Calculated properties

At the r2SCAN meta-GGA level, monoclinic Ba2K2Sb2Te2Zr [P21/c] shows a formation energy of -1.18 eV atom⁻¹.